First-principles data

Crystal & Space group & Case & Functional & Remark & Substitution energy [eV] \\
\hline
Zn$_{3}$Hg$_{3}$Cd$_{2}$S$_{8}$ & #81 & bismuth-on-zinc substitution (Bi$_{\mathrm{Zn}}$) (site 1 of 2), 1 of 6 replaced & PBEsol & - & 2.47 \\
Cu3PS4 & Pmn21 & Te substituting for S (site 1 of 3), 1 in 16 & PBEsol & - & 1.29 \\
W3MoSe8 & P-6m2 & Sb substituting for Se (site 4 of 4), 1 in 24 & rMS-RPBEl & doubtful: it includes the strain energy of another functional's geometry & 2.13 \\
hexagonal GaInO$_{3}$ & - & rhodium-on-indium substitution (Rh$_{\mathrm{In}}$), 1 of 6 replaced & TPSS & doubtful: it includes the strain energy of another functional's geometry & 2.32 \\
MnZnY$_{2}$O$_{6}$ & #12 & iron-on-manganese substitution (Fe$_{\mathrm{Mn}}$), 1 of 4 replaced & HSE06 & - & 1.70 \\
VSr$_{2}$N$_{3}$ & #15 & titanium-on-vanadium substitution (Ti$_{\mathrm{V}}$), 1 of 4 replaced & r2SCAN & - & 1.26 \\
Ca3Ir2Ga & R-3c & Si substituting for Ga, 1 in 4 & PET-OMAD-S (machine-learned potential) & - & -0.65 \\
InAgFr$_{2}$Cl$_{6}$ & #225 & bromine-on-chlorine substitution (Br$_{\mathrm{Cl}}$), 1 of 24 replaced & PET-MAD-S 1.6 (machine-learned potential) & - & 0.40 \\
Zn$_{2}$Cd$_{4}$STe$_{5}$ & #8 & selenium-on-tellurium substitution (Se$_{\mathrm{Te}}$) (site 1 of 5), 1 of 15 replaced & r2SCAN & - & -0.50 \\
3R-molybdenum disulfide & #160 & germanium-on-molybdenum substitution (Ge$_{\mathrm{Mo}}$), 1 of 16 replaced & PET-OMat-S+D3(BJ) (machine-learned potential) & - & 4.44 \\
CuIr$_{3}$La$_{2}$P$_{4}$ & #21 & silver-on-iridium substitution (Ag$_{\mathrm{Ir}}$) (4-fold site), 1 of 9 replaced & r2SCAN+rVV10 & doubtful: it includes the strain energy of another functional's geometry & 0.29 \\
fluorite-type Sn$_{2}$Pt & #225 & cobalt-on-tin substitution (Co$_{\mathrm{Sn}}$), 1 of 16 replaced & PET-OMat-S (machine-learned potential) & - & 1.27 \\
Ta3Ru & Pm-3n & Zr substituting for Ta, 1 in 24 & PBEsol & - & 0.34 \\
W$_{2}$O$_{3}$I$_{4}$ & #2 & selenium-on-iodine substitution (Se$_{\mathrm{I}}$) (site 3 of 3), 1 of 16 replaced & r2SCAN+rVV10 & - & 0.60 \\
Zn$_{5}$Hg$_{2}$Se$_{2}$Te$_{5}$ & #1 & bismuth-on-mercury substitution (Bi$_{\mathrm{Hg}}$) (next to 4 Te), 1 of 4 replaced & r2SCAN+SOC & doubtful: it includes the strain energy of another functional's geometry & 1.60 \\
gahnite (zinc aluminate) & - & niobium-on-aluminum substitution (Nb$_{\mathrm{Al}}$), 1 of 8 replaced & PBEsol & - & 4.27 \\
BiSb$_{5}$S$_{2}$Te$_{7}$ & #1 & germanium-on-antimony substitution (Ge$_{\mathrm{Sb}}$) (site 2 of 5), 1 of 10 replaced & r2SCAN+D3(BJ) & - & 0.35 \\
LuSbI$_{6}$ & #5 & bromine-on-iodine substitution (Br$_{\mathrm{I}}$) (site 3 of 3), 1 of 24 replaced & LDA & doubtful: it includes the strain energy of another functional's geometry & -0.40 \\
Mo$_{4}$NbTaP$_{6}$ & #187 & antimony-on-phosphorus substitution (Sb$_{\mathrm{P}}$) (next to 3 Mo and 3 Ta), 1 of 18 replaced & r2SCAN & - & 2.75 \\
Ba5Bi2O2 & P4/mmm & Sn substituting for Bi (12-fold site), 1 in 8 & r2SCAN+D3(BJ) & doubtful: it includes the strain energy of another functional's geometry & 1.56 \\
orthorhombic cadmium stannate & - & selenium-on-cadmium substitution (Se$_{\mathrm{Cd}}$), 1 of 8 replaced & LDA & doubtful: it includes the strain energy of another functional's geometry & 3.42 \\
Pd$_{5}$YMg$_{2}$ & #139 & indium-on-magnesium substitution (In$_{\mathrm{Mg}}$), 1 of 8 replaced & PBEsol & - & 0.07 \\
Gd2Sn2O7 & Fd-3m & Si substituting for O (next to 4 Gd), 1 in 28 & HSE06 & - & 13.33 \\
InZr$_{2}$C & #166 & silver-on-indium substitution (Ag$_{\mathrm{In}}$), 1 of 7 replaced & MS1 & doubtful: it includes the strain energy of another functional's geometry & 0.95 \\